Computed values

## CuGaS2 (space group R-3m), Sn replacing Ga (Sn_Ga), substitution level 1/7
r2SCAN meta-GGA results
energy of substitution: 0.5 eV

## Te2Se (space group C2), Bi substituting for Se, 1 in 8
DFT (PBEsol) results
energy of substitution: 0.3 eV

## rhombohedral Bi (10-11) (space group R-3m), 7.6 Å thin film
DFT (PBEsol) results
remark: doubtful
work function: 4.1 eV
experiment: Bi (R-3m): work function = 4.4 eV (average over several experimental determinations)

## ordered Al0.125Ga0.875Te0.5Se0.5, two-dimensional crystal
DFT (PBEsol) results
remark: doubtful
IP: 5.1 eV

## ordered WS0.5Se1.5 (space group P2/m), two-dimensional crystal, 1 monolayer
PET-OMat-S+D3(BJ) (machine-learned potential) results
cleaving energy: 0.5 J m⁻²

## In2GaP3 (space group P3m1), neutral P vacancy (next to 1 Ga and 3 In), 24-atom cell
B3LYP results
calculated occupied-unoccupied gap: 0.000 eV

## Si5C (11-20) (space group P3m1), 7.2 Å thin film
PW91 results
D(E) averaged from about 0.2 eV below to about 0.2 eV above EF: 0.195 states/eV per atom

## Sr2OS (11-20) (space group R-3m), 4.0 Å thin film
HSE06@PBE results
calculated Eg: 3.2 eV

## ordered Ba0.5Sr0.5TiO3 (space group Fm-3m)
DFT (PBE) results
E_f: -3.1 eV atom⁻¹

## ordered In0.5Ga0.5Se (space group P4/mmm)
AM05 results
D(E) averaged from about 0.4 eV below to about 0.4 eV above EF: 0.381 states/eV per atom

## Mo3TlTe3 (space group P6_3/m), In replacing Tl (In_Tl), substitution level 1/4
DFT-LDA results
remark: doubtful: it includes the strain energy of another functional's geometry
energy of substitution: 0.3 eV

## α-Fe (111), 4.0 Å thin film
RPBE results
calculated Eg: 0.0 eV
experiment: bulk Fe (Im-3m): band gap = 0 eV (a metal, no gap)

## Ag3AsO4 (space group P-43n)
TPSS results
remark: doubtful: it includes the strain energy of another functional's geometry
E_f: -0.6 eV atom⁻¹
experiment: formation enthalpy = -634.3 kJ/mol (298 K)

## ordered Zn0.75Cd0.25S0.75Se0.25 (space group Amm2)
r2SCAN meta-GGA results
speed of sound (longitudinal, polycrystalline): 4.766 km/s
transverse acoustic velocity vT in polycrystalline form: 2.431 km/s
θD from elastic constants: 290.6 K

## Zr3Si3N8 (space group R3)
DFT (PBEsol) results
directional harmonic mean hole mass ⟨1/mh*⟩⁻¹: 1.481 m₀
GH: 72.26 GPa
Young's modulus (Voigt–Reuss–Hill average): 188.3 GPa
single-crystal elastic constant C11: 250.6 GPa
single-crystal elastic constant C12: 118.5 GPa
single-crystal elastic constant C13: 87.62 GPa

## zinc-blende HgSe (space group F-43m), (110) surface, 10.9 Å film
r2SCAN meta-GGA results
IP: 5.5 eV
experiment: HgSe (F-43m): ionisation energy = 5.8 eV (photoelectric threshold)

## Ta2W3Ge5Si5 (space group Cm), neutral Si vacancy (V_Si) (next to 1 Ge, 4 Si, 4 Ta and 1 W), 45-atom supercell, referenced to the pure elements
PET-OMat-S (machine-learned potential) results
E_form: 2.5 eV

## TaNbCN (space group Cm)
PET-MAD-S 1.6 (machine-learned potential) results
atomic volume: 11 Å³/atom

## ordered AuCl0.5Br0.5 (space group I4_1md), neutral Cl vacancy (V_Cl), biaxial ε∥ = -2.4% on (001), 32 atoms/cell
DFT (PBE) results
mean radial displacement of the defect's first coordination shell (positive outward): 0.137 Å
maximum host-atom displacement: 0.840 Å

## Pt3Cu (110) (space group Pmmm), 4.5 Å thin film
WC results
remark: doubtful: it includes the strain energy of another functional's geometry
surface energy σ: 2.1 J m⁻²

## InB3N4 (space group P-43m)
DFT (PBEsol) results
remark: doubtful
directional harmonic mean hole mass ⟨1/mh*⟩⁻¹: 1.039 m₀

## rhombohedral Al4C3 (11-20) (space group R-3m), 6.7 Å thin film
DFT (PBEsol) results
surface energy σ: 1.9 J m⁻²

## In2GaPAs2 (space group Imm2), Ti replacing In (Ti_In) (next to 4 As), substitution level 1/10
DFT (PBE) results
lattice parameter a: 4.158 Å
b: 4.188 Å
lattice parameter c: 18.11 Å
average distance from the impurity site to the 4 nearest atoms: 2.515 Å
ΔV_atom/V_atom: -1.112 %

## SrCd2P2 (0001) (space group P-3m1), 14.6 Å thin film
HSE06@PBE results
IP: 4.6 eV